{"formula": "Li2HfI6", "sg": "R-3, rhombohedral", "xc": "PET-OMat-S+D3(BJ) (machine-learned potential)", "C44 [GPa]": 8.15, "Poisson's ratio (Hill)": 0.219}
{"formula": "BaSrLuBiO6", "sg": "F-43m, cubic", "xc": "DFT (LDA)", "remark": "doubtful: it includes the strain energy of another functional's geometry", "mixing enthalpy with respect to Fm-3m Ba2LuBiO6 and Fm-3m Sr2LuBiO6 [meV per atom]": 1.763}
{"formula": "W2Ru5Cu", "sg": "Amm2", "xc": "PET-OMAD-S (machine-learned potential)", "bulk modulus [GPa]": 296}
{"formula": "LiAgO", "sg": "F-43m, cubic", "xc": "SOGGA", "remark": "doubtful: the cell is unstable against strain in DFT", "C11 [GPa]": 136.8, "C12 [GPa]": 62.77, "C44 [GPa]": -354.1}
{"formula": "BaSrSe2O6", "sg": "R-3, rhombohedral", "xc": "DFT-HSE06", "length of lattice vector a [angstrom]": 5.858, "c lattice constant [angstrom]": 18.31, "density ρ [g/cm^3]": 4.384, "average distance from each atom to its closest neighbor [angstrom]": 1.888}
{"formula": "Ti6Nb2VZn3", "sg": "Cmmm, orthorhombic", "xc": "PET-OMat-S (machine-learned potential)", "remark": "without LO-TO splitting", "highest Γ-point phonon frequency [cm⁻¹]": 246}
{"formula": "Sc3InN4", "sg": "I4/mmm", "case": "-2% uniaxial strain along [001]", "xc": "DFT-r2SCAN", "strain-induced change in total energy [meV per atom]": 4.889, "axial stress under uniaxial loading (tensile positive) [GPa]": -6.608}
{"formula": "ordered Nb0.4Ta0.6", "sg": "C2/m, monoclinic", "xc": "r2SCAN+SOC", "V/N [Å³ per atom]": 18.0}
{"formula": "ScSbO4", "sg": "P2_1/c, monoclinic", "xc": "HSE12", "calculated bandgap [eV]": 4.53}
{"formula": "Rb2InBiCl6", "sg": "R3, rhombohedral", "xc": "SevenNet-l3i5 (machine-learned potential)", "enthalpy of formation [eV atom⁻¹]": -1.42}
{"formula": "Al4SiGe3P4", "sg": "Cm, monoclinic", "xc": "DFT-PBEsol", "remark": "doubtful", "average high-frequency dielectric constant": 11.11, "static refractive index n(0) averaged over directions": 3.333}
{"formula": "MgAg2GeSe4", "sg": "I-4, tetragonal", "xc": "r2SCAN+D3(BJ)-ATM", "enthalpy of formation [eV atom⁻¹]": -0.54}
{"formula": "Ga5AlP3As3", "sg": "P3m1", "xc": "DFT-r2SCAN", "length of lattice vector a [angstrom]": 3.934, "c lattice constant [angstrom]": 19.27, "density ρ [g/cm^3]": 4.458, "average distance from each atom to its closest neighbor [angstrom]": 2.394}
{"formula": "NiAs-type AlAs", "case": "-1.2% (0001) biaxial strain", "xc": "DFT-HSE06", "lowest zone-center optical phonon frequency (negative if imaginary) [cm⁻¹]": 164.6}
{"formula": "PbTaNbO6", "sg": "Cm, monoclinic", "xc": "rVV10", "remark": "doubtful: it includes the strain energy of another functional's geometry", "mixing enthalpy with respect to C2/m PbNb2O6 and C2/m PbTa2O6 [meV per atom]": -1.020}
{"formula": "SrMgO2", "sg": "P3121", "xc": "DFT-PBEsol", "average electron effective mass [m₀]": 0.38}
{"formula": "Cu2HgSnSSe3", "sg": "Cm, monoclinic", "xc": "DFT (LDA)", "G_VRH [GPa]": 24.04, "Young's modulus E in the Hill approximation [GPa]": 64.73, "highest phonon frequency at q = 0 for the cell used in the calculation [cm⁻¹]": 306.7, "Poisson's ratio (Hill)": 0.346, "longitudinal acoustic velocity (polycrystalline average) [km s⁻¹]": 3.955, "aggregate shear-wave velocity VS [km s⁻¹]": 1.918}
{"formula": "GaAlPSb", "sg": "P-4m2, tetragonal", "xc": "DFT-r2SCAN", "bulk modulus [GPa]": 69}
{"formula": "PtNi3O6", "sg": "R3, rhombohedral", "xc": "MACE-MPA-0 (machine-learned potential)", "G_VRH [GPa]": 62.28, "Young's modulus E in the Hill approximation [GPa]": 163.6, "C11 [GPa]": 232.1, "C12 [GPa]": 107.2, "C13 [GPa]": 106.0, "C33 [GPa]": 214.5}
{"formula": "KIBr2", "sg": "R-3m", "xc": "HSEsol", "C44 [GPa]": 6.43}
{"formula": "CsSnO6I", "sg": "P312, trigonal", "xc": "SevenNet-0 (machine-learned potential)", "bulk modulus [GPa]": 34}
{"formula": "SrSbBiO6", "sg": "P312", "case": "-1.5% uniaxial strain along [11-20]", "xc": "DFT-PBEsol", "strain-induced change in total energy [meV per atom]": 1.374, "axial stress under uniaxial loading (tensile positive) [GPa]": -1.889}
{"formula": "Cu4SnGeS6", "sg": "Cm, monoclinic", "case": "+2% (100) biaxial strain", "xc": "DFT-r2SCAN", "strain-induced change in total energy [meV per atom]": 7.118, "mean biaxial stress (tension positive) [GPa]": 2.897}
{"formula": "BaIrSiO6", "sg": "P312, trigonal", "case": "+2% axial strain along [11-20] at fixed cross-section", "xc": "DFT-PBEsol", "mean density of states in a window of roughly ±0.2 eV centred on EF [states/eV per atom]": 0.604, "spin polarization ratio near the Fermi energy [%]": 27.55, "maximum local spin moment [μB]": 0.548}
{"formula": "CdZn3S3Se", "sg": "R3m, rhombohedral", "xc": "DFT-r2SCAN", "lowest zone-center optical phonon frequency (negative if imaginary) [cm⁻¹]": 40.37}
{"formula": "Ir2NiCoAl4", "sg": "Cmmm", "xc": "AM05", "V/N [Å³ per atom]": 12.4}
{"formula": "TiCuZnIn", "sg": "F-43m, cubic", "xc": "DFT-HSE06", "Poisson's ratio (Hill)": 0.351, "longitudinal acoustic velocity (polycrystalline average) [km s⁻¹]": 4.559, "aggregate shear-wave velocity VS [km s⁻¹]": 2.184, "Debye temperature (elastic) [K]": 290.8}
{"formula": "MgCN2", "sg": "I-4m2, tetragonal", "xc": "HSE06+BSE", "binding energy Eb of the lowest-energy direct exciton [eV]": 1.563, "n(589 nm) with excitonic effects": 1.744}
{"formula": "Pt2Rh3Al5", "sg": "P4/mmm, tetragonal", "xc": "DFT-PBEsol", "mean density of states in a window of roughly ±0.2 eV centred on EF [states/eV per atom]": 0.411}
{"formula": "MgTlSbCl6", "sg": "P312", "xc": "mBJ", "mh* (harmonic average over directions) [m₀]": 1.998}
{"formula": "Sr4ZnCdBi4", "sg": "Cm", "case": "+3.6% biaxial strain in the (001) plane, other dimensions held", "xc": "PBE0", "remark": "doubtful", "calculated bandgap [eV]": 0.73}
{"formula": "InGa2AlO6", "sg": "R-3", "case": "+0.75% biaxial strain in the (0001) plane", "xc": "PBEsol+D3(BJ)", "calculated minimum direct band gap [eV]": 2.671}